DFT results

Boltzmann equation in the hybrid HSE06 gives Be2Ge5N8 in P21/m (temperature: 300) a directionally averaged HSE06 κ_L at room temperature of 54.0 W/m-K, a min. principal κ_L (300 K, BTE, HSE06) of 36.45 W/m-K, a κ_L anisotropy (max/min) at room temperature from the HSE06 phonon BTE of 1.75, an average phonon broadening relative to mode frequency at room temperature from the BTE with the HSE06 hybrid functional of 0.31 % and a coherence fraction κ_C/κ_L at room temperature (HSE06, BTE) of 0.38 %.

Boltzmann equation in the hybrid HSE06 gives Ba₂CuWO₆ in C2/m, no. 12 (temperature: 300) (remark: without scattering by spins) a directionally averaged HSE06 κ_L at room temperature of 1.68 W/m-K, a min. principal κ_L (300 K, BTE, HSE06) of 1.48 W/m-K and a κ_L anisotropy (max/min) at room temperature from the HSE06 phonon BTE of 1.26.